Simulation summary

Crystal; Space group; System; Functional; V/N [A^3/atom]
Rb4Te3Se; Pm, No. 6; ε_biax = +3% in the (001) plane; HSE06 hybrid DFT; 41